Computed values

compound; system; theory; isotropic ¹⁷O hyperfine coupling a [MHz]; axial ¹⁷O hyperfine coupling b (A∥ = a + 2b) [MHz]; quadrupole coupling eQVzz/h of ¹⁷O [MHz]; net spin on the atom (in its Voronoi cell) [electrons]
baddeleyite-type hafnium oxide; pair made of hafnium-site zirconium and hafnium-site yttrium, charge +1, spin 1, about C1 symmetry, nucleus: O with 2 Hf at 2.10 to 2.12 Å, 1 Y at 2.25 Å and 1 O at 2.27 Å, 2.65 Å from the atom with the most spin; PBEsol on HSE06 geometries; -19.6; -31.2; -7.22; 0.414